Calculated properties

compound, symmetry, system, lab value, theory, remark, result
Ti10Si7, P-31m, "As atom occupying a Si lattice site (12-fold site), 1 in 14", -, PET-MAD-S 1.6 (machine-learned potential), -, substitution energy -0.63 eV
Ag2PdSnF8, P-1, "(110)-oriented surface, 11.2 Å film", -, r2SCAN meta-GGA, -, electron affinity 5.53 eV
Zr3N2, R-3c, -, -, DFT (PBEsol), -, density of states within about 0.4 eV of the Fermi level 0.484 states/eV per atom
La2Pd3IrSn4, C222, "In atom occupying a Pd lattice site (4-fold site), 1 in 9", -, DFT (PBEsol), -, substitution energy 1.22 eV
Ag5Al7, Pm, "Au substituting for Ag (site 4 of 5), 1 in 10", -, SevenNet-0 (machine-learned potential), -, substitution energy -0.71 eV
Ta3Cr8Ga, P3m1, -, -, optB88-vdW, -, density of states within about 0.4 eV of the Fermi level 0.864 states/eV per atom
chalcopyrite AgAlSe2, I-42d, "Ti atom occupying an Al lattice site, 1 in 10", -, r2SCAN+rVV10, -, substitution energy 0.07 eV
PtCu6, R-3m, "(10-11) surface, 10.4 Å film", -, optB88-vdW, -, work function 4.76 eV
YB4, P4/mbm, -, -, HSE06 hybrid DFT, -, density of states within about 0.4 eV of the Fermi level 0.091 states/eV per atom
LaVO4, I41/a, "(001)-oriented surface, 11.9 Å film", -, WC, -, ionization energy 6.61 eV
MgIn2As2, -, "(10-10) film, about 10 Å thick (on the ordered crystal's own axes), with Al for the outermost In", -, r2SCAN meta-GGA, doubtful, density of states within about 0.2 eV of the Fermi level 0.540 states/eV per atom
WMo2Co2, I4mm, -, -, EAM (force field), -, shear modulus (Hill average) 89.98 GPa; Young's modulus (Hill average) 236.2 GPa; elastic constant C11 328.8 GPa; elastic constant C12 167.5 GPa; elastic constant C13 158.4 GPa; elastic constant C33 271.8 GPa
Sr3Sn2O7, Cmcm, "Au atom occupying a Sn lattice site, 1 in 4", -, DFT-LDA, doubtful: it includes the strain energy of another functional's geometry, substitution energy 6.20 eV
Y2PdCuAl4, Amm2, "(010)-oriented surface, 10.6 Å film", -, HSE06 hybrid DFT, doubtful: it includes the strain energy of another functional's geometry, surface energy 1.56 J/m2
LiFe2P2, Fmmm, -, -, DFT-LDA, -, calculated band gap 0.00 eV
thortveitite-type In2Ge2O7, C2/m, "Rh substituting for In, 1 in 6", undoped In2Ge2O7 (C2/m): band gap = 4.43 eV, PBE0, -, calculated widest gap near the Fermi level 3.578 eV; calculated gap between filled and empty levels 3.578 eV